Computed values

amorphous InGaZnO$_{4}$, O atom (bonded to 1 In and 1 Ga at 1.79 to 2.02 Å), non-defective cell, melt-quench realization 8 / r2SCAN with semicore states (remark: such values missed their lab check; a learned potential made the glass) / ¹⁷O quadrupole coupling constant (C_Q) -6.06 MHz
F-Si(100) surface (2×1, 1 F on each dimer atom), etch step (*Si)2(*SiF)Si• + XeF2(g) → (*Si)2(*SiF)SiF + XeF(g) (the dangling bond taking F from XeF2), 1.18 nm² supercell / r2SCAN+rVV10 (remark: this method missed its lab check on barriers; no saddle was found; semilocal DFT tends to lower or remove radicals' barriers; the barrier from the intact adsorbed state is unknown) / activation energy relative to the start of the reaction path 0.00 eV / overall barrier height (greatest energy of any state above any preceding one, desorption steps included) 0.13 eV
single Mo adatom on one pseudomorphic layer of Ir grown on Ru(0001) / PBEsol (remark: not checked against measurements; the added element's arrangement is assumed) / ΔE$_{hop}$, easy direction 0.615 eV
fluorinated ZnO(10$\bar{1}$0) in the wurtzite structure, 11.9×10¹⁴ F/cm², ligand transfer F* + SiCl4 → Cl* + SiFCl3, which hands Cl to a top Zn atom (originally bonded to 4 F and 1 O; already with 1 Cl in place of as many F), surface unit cell of 1.34 nm² / r2SCAN+rVV10 (remark: the surface is metastable, as it has a lower form) / QTAIM charge of the reacting Zn atom in the transition state 1.37 e / QTAIM charge of the reacting F atom in the transition state -0.84 e / QTAIM charge of the reacting Si atom in the transition state 3.03 e / QTAIM charge of the reacting Cl atom in the transition state -0.70 e